DFT results

When the (010) face of monoclinic calcium lanthanum zirconium oxide (CaLa2ZrO6) (P21/c) (9.0 Å thick layer) is calculated with HSE06, the surface energy is 1.0 J/m2.
When a selenium-for-sulfur substitution (3-fold site) in monoclinic potassium strontium zinc sulfide (K2SrZn2S4) (C2/m) (site fraction 1/24) is calculated with r2SCAN+D3(BJ) (remark: doubtful: it includes the strain energy of another functional's geometry), the energy of substitution is 0.2 eV.
We ran PBEsol on Al4As3Sb (P3m1) and found that its computed largest spacing between adjacent energy levels near the Fermi level is 0.374 eV and its computed energy gap between occupied and unoccupied states is 0.374 eV.
When monoclinic Cd3Zn3S4Se2 (C2) is calculated with HSE06, the separation of the closest pair of atoms is 2.363 Å.
When rhombohedral silver lead manganese chloride (Ag2PbMnCl6) (R-3) is calculated with PBEsol (remark: without LO-TO splitting), the highest optical phonon frequency at Γ is 241 cm⁻¹.
We ran HSE06 on the (100) face of tetragonal cesium nickel chloride (Cs2NiCl5) (I4mm) (14.4 Å thick layer) and found that its max. atomic spin moment m_s is 0.980 μB.
We ran PBEsol on tetragonal Ba2Ca2P2O (I4/mmm) and found that its volume is 25 Å^3/atom.
When a tetragonal W-Co-Ni compound WCoNi2(100) slab (I4/mmm) (5.2 Å thick layer) is calculated with r2SCAN, the spin polarisation in the vicinity of the Fermi level is -0.29 % and the max. atomic spin moment m_s is 1.957 μB.